First-principles data

SnSi4GeC4 (space group Cm, #8) | PET-OMAD-S (machine-learned potential) | formation energy 0.16 eV per atom
Cd6TeS3Se2 (space group Cm, #8) | SevenNet-l3i5 (machine-learned potential) | formation energy -0.59 eV per atom
In4Sb3As (space group P-43m, #215) | DFT (PBE) | formation energy -0.15 eV per atom
Sn4S5Se3 (space group Pm, #6) | PET-OMAD-S (machine-learned potential) (remark: doubtful: it includes the strain energy of another functional's geometry) | formation energy -0.39 eV per atom
CoNi3B2 (space group Fmm2, #42) | MACE-MPA-0 (machine-learned potential) | formation energy -0.27 eV per atom
Mg2GeSiN4 (space group Pc, #7) | PET-MAD-S 1.6+D3(BJ) (machine-learned potential) | formation energy -1.13 eV per atom
thortveitite-type Mg2As2O7 (space group C2/m) | MACE-MPA-0+D3(BJ) (machine-learned potential) | formation energy -2.06 eV per atom
GeSb2Se2Te2 (space group R3m, #160) | r2SCAN+rVV10 | formation energy -0.15 eV per atom